DFT results

We ran v2-sregTM on Ca5SrSe6 (C2/m, No. 12) (remark: doubtful) and found that its conduction-band effective mass is 0.40 m0.

We ran DFT-PBEsol on Ag2Zr8InMg (I4/mmm, No. 139) (remark: doubtful: it relaxed to a cell whose proportions differ from the given one's by over 8%) and found that its lowest zone-center optical phonon frequency (negative if imaginary) is 63.97 cm⁻¹.

We ran LDA+SOC on TiZr3C (Pm-3m, No. 221) and found that its theoretical E_gap is 0.00 eV.

When Rh2IrMg6 (P-3m1, No. 164) is calculated with DFT-PBEsol, the density of states within about 0.2 eV of the Fermi energy is 0.322 states/eV per atom, the GH is 45.11 GPa, the Hill-averaged Young's modulus is 115.5 GPa, the elastic constant C11 is 169.8 GPa, the elastic constant C12 is 68.05 GPa and the elastic constant C13 is 40.10 GPa.

We ran PBEsol+SOC on PdCeP (P63/mmc, No. 194) and found that its density of states within about 0.2 eV of the Fermi energy is 2.701 states/eV per atom, its maximum atom-resolved spin moment is 0.682 Bohr magnetons and its magnitude of the largest atomic orbital magnetic moment is 0.497 Bohr magnetons.

When K2CaCl4 (C2/m) is calculated with DFT-PBEsol, the lowest zone-center optical phonon frequency (negative if imaginary) is 69.89 cm⁻¹, the mean electronic dielectric constant ε∞ is 2.632 and the mean long-wavelength refractive index is 1.623.

We ran SOGGA on Sc5Rh (C2/m) and found that its atomic volume is 21.2 Å3/atom.

When NbNi6Si (P-6m2) is calculated with SevenNet-l3i5 (machine-learned potential), the elastic constant C44 is 31.05 GPa, the Poisson's ratio from the Hill-averaged bulk and shear moduli is 0.400, the polycrystalline longitudinal sound velocity is 5.830 km/s, the speed of sound (shear waves, polycrystal) is 2.385 km/s and the θD from elastic constants is 355.4 K.